{"formula": "Cu₃MoO₃", "sg": "P2₁/m", "xc": "r²SCAN", "E_form [eV/atom]": -1.1}
{"formula": "SrIr₂O₅", "sg": "Pm", "xc": "r²SCAN", "remark": "the magnetic order is undecided", "largest site-resolved magnetic moment [μ_B]": 0.75, "J_s [T]": 0.05, "abs(P(E_F)) [%]": 19, "energetic preference for ferromagnetism over the lowest-lying alternative ordering [meV per magnetic atom]": -3}
{"formula": "CsK₆NaGe₆Si₂", "sg": "Pa3̄", "xc": "HSEsol", "volume [Å³ per atom]": 32}
{"formula": "K₂CoO₃", "sg": "Cmme", "xc": "HSE06", "calculated bandgap [eV]": 3.0}
{"formula": "Ru₂VO₅", "sg": "Cc", "xc": "r2SCAN+U", "largest site-resolved magnetic moment [μ_B]": 1.23, "J_s [T]": 0.14, "abs(P(E_F)) [%]": 100, "energetic preference for ferromagnetism over the lowest-lying alternative ordering [meV per magnetic atom]": -56.1}
{"formula": "BiRuO₅", "sg": "Cc", "xc": "r2SCAN+rVV10", "volume [Å³ per atom]": 12}
{"formula": "Mn2Co5Sn", "sg": "Cmmm", "xc": "r²SCAN", "volume [Å³ per atom]": 13}
{"formula": "La₄AsO₂", "sg": "Cmcm", "xc": "r2SCAN+rVV10", "E_form [eV/atom]": -2.2}
{"formula": "NiSc₃O₆", "sg": "Ibca", "xc": "r2SCAN+U", "calculated smallest valence-to-conduction band separation at the same k-point [eV]": 1.23}
{"formula": "α-NaFeO2-type SrHfN₂", "xc": "r2SCAN+rVV10", "magnetic moment [μ_B/atom]": 0.0}
{"formula": "(001) Mn₆As₂Te₃ surface", "sg": "Cmme", "xc": "r2SCAN+rVV10", "specific surface energy [J/m²]": 0.4}
{"formula": "Rh₃F₄", "sg": "P1̄", "xc": "r²SCAN", "volume [Å³ per atom]": 12}
{"formula": "PbMgO₃", "sg": "R3c", "xc": "r²SCAN", "K_0 [GPa]": 135}
{"formula": "Zn2As2O7", "sg": "C2/m", "xc": "r²SCAN", "K_0 [GPa]": 122}
{"formula": "gamma-CuI", "sg": "F-43m", "case": "compare: mixture", "experiment": "band gap 3.06 eV (sphalerite, 298 K)", "xc": "PBEsol", "PBEsol band gap [eV]": 1.17}
{"formula": "CuBi", "sg": "R3̄m", "xc": "optB86b-vdW", "E_form [eV/atom]": 0.1}